First-principles data

amorphous Ga-Zn oxide (Ga:Zn = 1:2), Zn atom (neighbours O at 1.92, 2.01 and 2.03 Å; nearest metal Zn at 2.80 Å; 1.88 Å from the defect) at an O vacancy with one H 2.9 Å away (charge 0; as H on metal; the missing O was bonded to 1 Ga and 3 Zn; the metals nearest to the vacant site are Zn at 1.7 Å, Zn at 1.9 Å, Ga at 3.4 Å, Zn at 3.4 Å and Ga at 3.6 Å)
functional: LAK on r2SCAN geometries
remark: not checked against measurements; a learned potential made the glass; the isotropic part lacks core polarization; this form is never the stable one in HSE06
⁶⁷Zn isotropic hyperfine parameter A_iso: 285 MHz
principal ⁶⁷Zn HFCC (smallest in magnitude): 276 MHz
intermediate-magnitude ⁶⁷Zn A-tensor principal component: 277 MHz
largest-magnitude principal value of the ⁶⁷Zn hyperfine tensor: 303 MHz